Computed values

According to r2SCAN+rVV10, a film of Mg2Sn(111) on Ge(111) has a work of separation of 1.21 J m-2, a shortest film–substrate distance of 2.64 angstrom and an interfacial dipole of -1.89 eV.
According to r2SCAN+rVV10, a film of Ta4AlC3(0001) on Mg(0001) has a work of separation of 3.23 J m-2, a shortest film–substrate distance of 3.04 angstrom and a work function difference (Ta4AlC3 minus Mg) of 1.06 eV.
At the r2SCAN+rVV10 level, a film of Co2AlSi2(11-20) on cubic La2O3(110) (remark: this method failed a lab check: work of separation) shows a work of separation of 1.03 J m-2.
According to r2SCAN+rVV10, a film of Au(111) on MgB7(001) (remark: this method failed a lab check: work of separation) has a work of separation of 3.08 J m-2.
At the r2SCAN+rVV10 level, P63/mmc Ta4AlC3(0001) on Pnma Sb2Se3(100) (remark: this method failed a lab check: work of separation) shows a work of separation of 2.51 J m-2.
At the r2SCAN+rVV10 level, R-3m RbErS2(10-14) on F-43m InP(110) shows a work of separation of 0.637 J m-2, a shortest film–substrate distance of 2.62 angstrom and an interfacial dipole of -1.29 eV.
At the r2SCAN+rVV10 level, a film of Bi2In4S9(100) on cubic ZnS(110) shows a work of separation of 0.474 J m-2, a shortest film–substrate distance of 2.28 angstrom and an interfacial dipole of -0.499 eV.
According to r2SCAN+rVV10, a film of Ta2Ni(211) on Ta2Si(211), lattice match 3 has a work of separation of 6.17 J m-2, a shortest film–substrate distance of 2.43 angstrom and a work function difference (Ta2Ni minus Ta2Si) of 0.117 eV.